| formula | lab value | method | result |
|---|---|---|---|
| rhombohedral Hg | density = 14.193 g/cm³ (solid, solid at melting point), a = 3.47 Å (hR1, hexagonal axes) | PBEsol | density 14.08 g cm⁻³; average nearest-neighbor distance 3.201 Å; lattice parameter a 3.201 Å; cell parameter along the c axis 7.996 Å; ⟨dNN⟩ (Hg site, 12-fold coordination) 3.222 Å |
| A15 V3Ga | density = 6.64 g/cm³ (x-ray lattice parameters), a = 4.819 Å (A15) | r2SCAN | density 6.859 g cm⁻³; average nearest-neighbor distance 2.450 Å; lattice parameter a 4.759 Å; ⟨dNN⟩ (Ga site, 12-fold coordination) 2.660 Å |